Calculations on a surface Ru atom (bonded to O and 9 Ru, and to Mo of the adsorbate; 1.2 Å below the adsorbate-free surface's top heavy atom; one of 2 alike) beside reacted Mo(C6H6)2 (split into C6H6Mo (on O and Ru) and C6H6 (with no bond to the surface)) on Ru(0001), with a quarter layer of O in hcp hollows (2×2) (coverage 0.99 per nm²) with r²SCAN+rVV10 (remark: other products may be lower) yield a r(Ru-O) of 2.06 Å, a shortest Ru–Ru bond of 2.56 Å, a d_max(Ru–Ru) of 2.84 Å and a length of the Ru-Mo bond to the adsorbed species of 2.46 Å.